scalar-relativistic Hartree-Fock predicts that a free pair of neutral nickel and technetium atoms (lowest-energy state found, with respect to the isolated atoms) (remark: not checked against measurements) has an interatomic potential at 1.3 Å of 31.39 eV, an interatomic potential at 1.4 Å of 22.02 eV, an interatomic potential at 1.5 Å of 15.94 eV, an interatomic potential at 1.6 Å of 11.37 eV, an interatomic potential at 1.8 Å of 6.190 eV and an interatomic potential at 2 Å of 3.491 eV.